Simulation summary

Compound; Symmetry; Case; Theory; Remark; Result
(H₃O)MgAlF₆; Ima2; -; r²SCAN+rVV10; -; net magnetic moment μ 0.00 Bohr magnetons per atom
Li2BaCl4; I-42m; compare: mixture; GGA-PBE; -; PBE band gap 4.75 eV
Li₃Fe₅O₁₂; R3; -; r²SCAN+U; the magnetic order is undecided; net magnetic moment μ 0.16 Bohr magnetons per atom
RaHfO₃; Pm3̄m; -; r²SCAN; -; "ρ 10.01 g/cm^3; energy above the lowest-energy combination of other phases -55 meV per atom; E_coh 6.84 eV atom⁻¹"
Os₇Ir₅; R3̄; -; r²SCAN; -; volume 14.1 Å^3/atom
Ta₈GeTe; P4/nmm; -; GGA-PBE; -; net magnetic moment μ 0.00 Bohr magnetons per atom
Pr₅Th₃S₆; R3̄m; no spin; r²SCAN+rVV10; -; volume 26.6 Å^3/atom
ordered ZnTe₀.₂₅S₀.₇₅; I4̄2m; -; HSEsol; -; "theoretical smallest direct gap 2.63 eV; theoretical electronic band gap E_g with SOC included 2.49 eV; ρ 4.74 g/cm^3; energy above the lowest-energy combination of other phases 40 meV per atom"